Computed values

Task: estimate the r²SCAN result for an O vacancy with added H and F near the interface of orthorhombic Hf0.5Zr0.5O2(100) on amorphous SiO2 (0.3 Å into the orthorhombic Hf0.5Zr0.5O2 from interface 1) (remark: one site in one model; not checked against measurements).
Answer: binding energy (positive if bound) relative to a free H atom and a free F atom (charge +2 before and after) 7.45 eV, binding energy (positive if bound) relative to a free H atom and a free F atom (charge +1 before and after) 7.20 eV, binding energy (positive if bound) relative to a free H atom and a free F atom (charge 0 before and after) 8.06 eV, binding energy (positive if bound) relative to a free H atom and a free F atom (charge -1 before and after) 7.90 eV, binding energy (positive if bound) relative to a free H atom and a free F atom (charge -2 before and after) 7.99 eV and binding energy (positive if bound) relative to a free H atom and a free F atom (Fermi level at the VBM of orthorhombic Hf0.5Zr0.5O2) 7.45 eV

Q: What does r²SCAN give for an N vacancy with added H and F near the interface of Al2O3 on GaN(0001) (1.5 Å into the GaN from interface 1, the Ga face, (0001), of GaN against Al2O3) (remark: one site in one model; the defect moves or rebonds away from this site; includes a wider rearrangement of the stack; a lower state of another sort isn't counted; its depth differs with its charge; not checked against measurements)?
A: The binding energy (positive if bound) relative to a free H atom and a free F atom (charge +3 before and after) is 6.90 eV and the binding energy (positive if bound) relative to a free H atom and a free F atom (Fermi level at the VBM of GaN) is 6.90 eV.

Task: estimate the HISS result for an O vacancy with added H and F near the interface of SiO2 on the polar faces of 4H-SiC (depth 0.9 Å in a-SiO₂ from interface 1, on Si-face 4H-SiC (0001)) (remark: one site in one model; not checked against measurements).
Answer: binding energy (positive if bound) relative to a free H atom and a free F atom (charge +2 before and after) 8.82 eV, binding energy (positive if bound) relative to a free H atom and a free F atom (charge +1 before and after) 7.43 eV and binding energy (positive if bound) relative to a free H atom and a free F atom (Fermi level at the VBM of 4H-SiC) 8.82 eV

Q: What does r²SCAN give for a single oxygen vacancy co-decorated with H and F near the amorphous SiO₂/amorphous InGaZnO₄ heterointerface (1.2 Å from interface 2 on the amorphous InGaZnO₄ side) (remark: one site in one model; not checked against measurements)?
A: The binding energy (positive if bound) relative to a free H atom and a free F atom (charge +1 before and after) is 7.97 eV, the binding energy (positive if bound) relative to a free H atom and a free F atom (charge 0 before and after) is 7.50 eV and the binding energy (positive if bound) relative to a free H atom and a free F atom (Fermi level at the CBM of amorphous InGaZnO4) is 8.17 eV.

Q: What does r²SCAN give for a regular Si-Si bond with added H and F near the interface of SiO2 on Si(001) (model 3) (1.6 Å from interface 1 on the Si side) (remark: one site in one model; its depth differs with its charge; not checked against measurements)?
A: The binding energy (positive if bound) relative to a free H atom and a free F atom (charge 0 before and after) is 7.04 eV, the binding energy (positive if bound) relative to a free H atom and a free F atom (Fermi level at the VBM of Si) is 7.04 eV, the binding energy (positive if bound) relative to a free H atom and a free F atom (Fermi level at mid-gap of Si) is 7.04 eV and the binding energy (positive if bound) relative to a free H atom and a free F atom (Fermi level at the CBM of Si) is 7.04 eV.